Simulation summary

PBE+D3(BJ) predicts that a sheet of TiSnS4 in C2/m (1 layer) has an average nearest-neighbor distance of 2.472 Å, a height difference Δz between the highest and lowest atoms of 2.926 Å, a length of lattice vector a of 3.511 Å and a cell parameter along the b axis of 6.222 Å.

PET-OMat-S+D3(BJ) (machine-learned potential) gives the (11-20) surface of CdHgSSe in R3m (6.4 Å film) a specific surface energy of 0.43 J m⁻².